Simulation summary

GGA-PBEsol gives ordered Mg0.75Zn0.25Se in R-3m, #166 (remark: without LO-TO splitting) a highest zone-center phonon frequency of 327 cm⁻¹.